Formula	Space group	Case	Theory	Remark	Result
amorphous Si3N4 surface with 4.3 NH2 nm⁻² and 4.3 NH nm⁻²	-	reaction N-H* + MoCl5 → N-MoCl4* + HCl at a full inhibitor layer of 1,2-ethanedithiol (bound by ethanedithiol + NH2* → C2H5S2* + NH3; 3.4 per nm²), 1.16 nm² supercell	rev-vdW-DF2//r²SCAN+rVV10	not checked against measurements; its edge-sharing tetrahedra may be unusually reactive; one patch of a glass that a learned potential made; the reference layer relaxed to a lower form; the slab has a lower form	TS energy relative to separated reactants 1.20 eV; activation barrier relative to the adsorbed state 2.21 eV; ETS(inhibited) − ETS(uninhibited), each at its best site 2.04 eV; reaction energy before product desorption, relative to the separated reactants 0.15 eV; reaction energy to the fully separated products, referenced to the separated reactants -0.07 eV
(101) crystal face of the monoclinic P21/c polymorph of ZrO2	-	with water at a chemical potential of -1.5 eV from a free molecule's energy at 0 K, lowest termination found	r²SCAN+rVV10	not checked against measurements	surface energy 1.94 J/m²; water coverage 0 H2O per nm²
amorphous multicomponent oxide with In, Ga and Zn cations in a mole ratio of 2:1:1	-	O atom (neighbours In at 2.05 Å (which has 4 O), In at 2.07 Å (5 O), In at 2.12 Å (5 O); 2.22 Å from the defect) at an O vacancy (charge +2; the missing O was bonded to 2 In and 2 Ga; nearest metals In at 2.2 Å, In at 2.5 Å, Ga at 2.5 Å, Ga at 2.6 Å and In at 3.0 Å)	r²SCAN	not checked against measurements; a learned potential made the glass; includes a lasting rearrangement of the glass; without the cell's charged background, about 0.2 eV higher per unit of positive charge; with the core hole its sign may differ	initial-state contribution to the O 1s binding energy shift from the average over O atoms in the defect-free film 0.17 eV; ΔEB(O 1s, initial state) with respect to the same site in the defect-free cell 0.58 eV
gas-phase dissociative electron attachment e⁻ + Ru(allyl)I(CO)3 → Ru(allyl)(CO)3 + I⁻	-	-	B2GP-PLYP-D3(BJ)//ωB97X-D3(BJ)	not checked against measurements	0 K thermochemical limit for the reaction -0.37 eV
sinoite (disilicon dinitride oxide)	-	substitutional carbon on the nitrogen site (CN)	DD-RSH-CAM	this method missed its lab check on levels	ZPL position for electron capture by a center of charge 0 4.29 eV; lattice reorganization energy λ (e⁻ capture, initial q = 0) 1.11 eV; ⟨ħω⟩ (e⁻ capture, initial q = 0) 102 meV; lower-bound Huang-Rhys factor for capture of an electron by the defect with charge 0 10.9; classical NMP barrier (e⁻ capture, initial charge state 0) 2.28 eV; free-to-bound emission peak (radiative electron capture, initial q = 0) 3.18 eV
alpha-quartz silica	-	tin–hydrogen defect pair (Sn(Si)–H(i)), C1-symmetric defect with net charge +1	HSE06 at r²SCAN's lattice	-	H–O bond length at the defect 0.987 angstrom; H···A distance (A = nearest acceptor faced by the defect H, here O) 2.01 angstrom
a-Ta2O5 slab with 4.7 surface OH per nm²	-	MoO2Cl2 adsorbed on a full inhibitor layer of butylphosphonic acid (bound by BuPO3H2 + OH* → PC4H10O3* + H2O; 4.7 per nm²), less one molecule per cell,, surface cell area 1.27 nm², p = 10 Pa	transition-state theory on optB88-vdW//r²SCAN+rVV10	not checked against measurements; one patch of a glass that a learned potential made; the reference layer relaxed to a lower form; the slab has a lower form; with estimated vibrations	log10 of the equilibrium fractional coverage by the intact molecule at 400 °C, ignoring reactions -4.5
reaction RuO(dmbd)* → RuO* + dmbd* on Ru(10-11)	-	dmbd: 2,3-dimethylbutadiene	rev-vdW-DF2	this method missed its lab check; the barrier may be far too high, as the path may not begin at the reactant's lowest pose; an earlier saddle may be higher; only an estimate, as no saddle converged	transition-state energy relative to the adsorbed reactant 1.40 eV
an isolated pair of neutral Mg and Te atoms	-	lowest electronic state found, relative to the separate atoms	scalar-relativistic LDA	not checked against measurements	pair interaction energy at an interatomic distance of 0.6 Å 691.6 eV; pair interaction energy at an interatomic distance of 0.7 Å 429.3 eV; pair interaction energy at an interatomic distance of 0.8 Å 265.3 eV; pair interaction energy at an interatomic distance of 0.9 Å 164.0 eV; pair interaction energy at an interatomic distance of 1 Å 103.6 eV; pair interaction energy at an interatomic distance of 1.1 Å 67.30 eV
nickel disilicide	Fm-3m	aluminum at an interstitial site (Al(i))	r²SCAN	not checked against measurements; the real crystal may never be dilute in its defects	E_f − E_f,min for Al sites, Ni-rich limit bounded by zero native defect formation energy 4.77 eV; E_f − E_f,min for Al sites, Si-rich limit bounded by zero native defect formation energy 4.02 eV; E_f − E_f,min for Al sites at mid-range chemical potentials 4.39 eV
CaAuAl	Pnma	r2SCAN-optimized geometry with lattice parameters b < a < c	PBEsol + Boltzmann transport with a constant mean free path	not checked against measurements	three-axis average of the transverse orbital MR at a field-mean free path product of 100 T nm 2.0 %; three-axis average of the transverse orbital MR at a field-mean free path product of 1000 T nm 48 %; orbital magnetoresistance with field parallel to current (average of three axes, B times mean free path = 100 T nm) 0.89 %; orbital magnetoresistance with field parallel to current (average of three axes, B times mean free path = 1000 T nm) 18 %
RuAl6	Cmcm	r2SCAN-optimized geometry with lattice parameters b < a < c	LAK + Boltzmann transport with a constant mean free path	not checked against measurements	three-axis average of the transverse orbital MR at a field-mean free path product of 100 T nm 3.7 %; three-axis average of the transverse orbital MR at a field-mean free path product of 1000 T nm 110 %; orbital magnetoresistance with field parallel to current (average of three axes, B times mean free path = 100 T nm) 2.0 %; orbital magnetoresistance with field parallel to current (average of three axes, B times mean free path = 1000 T nm) 23 %
amorphous gallium zinc oxide with an atomic Ga:Zn ratio of 1:1	-	O atom (bonded to 1 Ga and 3 Zn at 1.94 to 2.10 Å), undefected host, quenched structure no. 1	r²SCAN	such values missed their lab check; a learned potential made the glass	¹⁷O NMR quadrupolar coupling parameter C_Q -4.92 MHz; quadrupole asymmetry parameter η 0.22
bond scission of adsorbed CH3CH2OH that gives CH3CHOH* and H* on molybdenum (110)	-	-	RPBE//rev-vdW-DF2	-	transition-state energy relative to the adsorbed reactant 0.78 eV; transition-state energy relative to the gas-phase reactant 0.65 eV
ordered Hf0.5Zr0.5O2	Pc	substitutional magnesium on the hafnium site (MgHf), polar orthorhombic phase, Hf and Zr in alternate (001) planes, charge -2, atom: O with 2 Zr at 2.07 to 2.21 Å, 1 Hf at 2.15 Å and 1 Mg at 2.29 Å, 2.3 Å from the defect	r²SCAN ΔSCF	such values missed their lab check	ΔEB(O 1s) relative to the same site in the perfect lattice -0.77 eV; O 1s core-level binding energy shift relative to the average over O sites in the perfect crystal -0.55 eV; O 1s BE shift due to initial-state effects, relative to the same lattice site in the pristine bulk -0.78 eV; final-state term of the O 1s CLS (referenced to the equivalent site in the defect-free bulk) 0.01 eV
GeH2(GeH3)-GeH3/H2O etch reaction (germanium cluster model, Ge-Ge bond breaking, HF-assisted, aqueous)	-	3 more waters included explicitly, 1 mol dm⁻³ etchant, proceeds directly with no adduct	ωB97M-V/C-PCM//B3LYP-D4	this method missed its lab check; ωB97M-V's barriers for Ge and SiGe are far above those from measured etch rates	activation free energy at 25 °C (largest rise from the reactants or any earlier minimum) 182.4 kJ/mol; base-10 logarithm of the per-bond Eyring rate in s⁻¹ at 25 °C and an etchant concentration of 1 mol L⁻¹ -19.2